Compound; Symmetry; System; Method; Remark; Result
reaction Al(dmap)* → Al* + dmap* on Al-terminated θ-CuAl2(001); -; dmap: 1-dimethylamino-2-propoxide; rev-vdW-DF2; this method puts whole depositions too far uphill; ΔE of reaction with adsorbates at infinite separation -0.23 eV
amorphous SiO2 surface with an OH density of 4.1 nm⁻²; -; "reaction O-H* + O-Si(OEt)3* → (O)2Si(OEt)2* + EtOH (later ligand exchange; following O-H* + Si(OEt)4 → O-Si(OEt)3* + EtOH; the grafted Si is bonded to one O of the surface), 1.45 nm² supercell"; transition-state theory on ωB97M-V//r²SCAN+rVV10 with a CCSD(T) cluster correction; "r2SCAN+rVV10 missed its lab check on barriers; one patch of a glass that a learned potential made"; "log10 of the rate coefficient for crossing the barrier, in s⁻¹, at 100 °C -5.3; log10 of the rate coefficient for crossing the barrier, in s⁻¹, at 200 °C -1.7; log10 of the rate coefficient for crossing the barrier, in s⁻¹, at 300 °C 0.6; log10 of the rate coefficient for crossing the barrier, in s⁻¹, at 400 °C 2.3"
non-crystalline InGaZnO4 formed by cooling at 3 kelvin per picosecond; -; O atom (neighbours Ga at 1.88 Å (which has 5 O), Zn at 1.96 Å (4 O), Zn at 2.02 Å (4 O), In at 2.23 Å (6 O)), defect-free, melt-quenched sample 1; LAK ΔSCF on r²SCAN geometries; "not checked against measurements; a learned potential made the glass"; XPS chemical shift ΔEb of the O 1s level relative to its mean in the defect-free film 0.47 eV
GeSi3; P-4m2; Mn on Ge's site, an ordered alloy; HSE06; "less sure for a partly filled d or f shell; a charge may not be stable; this method missed its lab check"; "(+/0) defect level above the top of the valence band 0.06 eV; donor ionization energy (+/0) 0.87 eV"
amorphous In-Ga-Zn oxide (In:Ga:Zn = 3:1:2); -; "H atom (of a hydroxyl; nearest O at 0.970 and 2.21 Å; its O has In at 2.15 Å (which has 6 O), In at 2.17 Å (6 O), Zn at 2.25 Å (5 O)) at interstitial H (charge -1; as a hydroxyl; nearest metals In at 2.6 Å, In at 2.6 Å, Ga at 2.7 Å, Zn at 2.8 Å and In at 3.1 Å)"; LAK on r²SCAN geometries; "such values missed their lab check, which had only other elements; a learned potential made the glass; it may ionize in a larger cell; metals trap two of the electrons, and in HSE06 such forms are almost never as stable as charge +1"; "²H quadrupolar coupling constant (C_Q) 0.283 MHz; quadrupolar asymmetry parameter ηQ 0.05"
electron-impact ion-pair formation from gas-phase CFClBr giving CClBr⁺ and F⁻; -; -; ωB97M-V//ωB97X-D3(BJ); not checked against measurements; thermochemical onset at 0 K 9.83 eV
amorphous In-Ga-Zn-O (In:Ga:Zn = 3:1:1); -; "H atom (neighbours In at 1.81 Å (which has 4 O), Ga at 1.85 Å (4 O); nearest O at 2.28 and 2.51 Å) at interstitial H (charge -1; as H on metal; nearest metals In at 1.8 Å, Ga at 1.9 Å, In at 2.8 Å, In at 3.0 Å and In at 3.2 Å)"; LAK on r²SCAN geometries; "such values missed their lab check, which had only other elements; a learned potential made the glass; usually not the lowest form at this charge"; "²H quadrupolar coupling constant (C_Q) 0.062 MHz; quadrupolar asymmetry parameter ηQ 0.21"
gas-phase reaction SnMe3(dmp) → SnMe3 + dmp; -; dmp: 3-dimethylaminopropyl; ωB97M(2)//PBE0-D3(BJ); not checked against measurements; bond-breaking enthalpy at 298 K 293.7 kJ mol⁻¹
gas-phase reaction MoCl5 + cyclo[CH2SiH2CH2SiH2] → Mo(CH2SiH2CH2SiH2Cl)Cl4; -; "second reactant: a molecular model of a carbosilane ring of two Si; surface modeled: a low-k organosilicate"; transition-state theory with Eckart tunneling on r²SCAN-D4//ωB97X-D3(BJ) (ωB97X-V for some structures); not checked against measurements; "common logarithm of the high-pressure limiting rate coefficient in cm³ molecule⁻¹ s⁻¹ at 100 °C -27.3; common logarithm of the high-pressure limiting rate coefficient in cm³ molecule⁻¹ s⁻¹ at 200 °C -24.8; common logarithm of the high-pressure limiting rate coefficient in cm³ molecule⁻¹ s⁻¹ at 300 °C -23.1; common logarithm of the high-pressure limiting rate coefficient in cm³ molecule⁻¹ s⁻¹ at 400 °C -21.9"
Ru(tmm)(CO)* dissociation to Ru(CO)* + tmm* on the (10-11) facet of ruthenium; -; tmm: trimethylenemethane; harmonic transition-state theory on optB88-vdW//rev-vdW-DF2; "the same calculation in rev-vdW-DF2 missed its lab check on barriers; no saddle was found on the path"; "200 °C forward rate constant, log10(k/s⁻¹) 6.8; 300 °C forward rate constant, log10(k/s⁻¹) 8.1; 400 °C forward rate constant, log10(k/s⁻¹) 9.0; log10 of the reverse rate coefficient in s⁻¹ per surface site at 300 °C, for unit coverages of the reacting species 7.2"
wz-Al0.75Sc0.25N with a cation-site La concentration of 16.7%; -; 0 GPa, Al28Sc12La8N48 quasirandom supercell, single configuration, one polar domain; PBEsol; not checked against measurements; "stiffness tensor element c11 210 GPa; stiffness tensor element c12 127 GPa; stiffness tensor element c13 114 GPa; stiffness tensor element c33 195 GPa; stiffness tensor element c44 61 GPa"
an O vacancy with added NH near the interface of amorphous SiO2 on amorphous InGaZnO4 (model 2); -; 6.6 Å into the amorphous InGaZnO4 from interface 1; HSE06; "one site in one model; shallow levels aren't counted; the passivant doesn't stay bonded at the defect"; "q(EF = E_VBM), a-InGaZnO4 2 e; stable charge state at the CBM of amorphous InGaZnO4 0.00 e"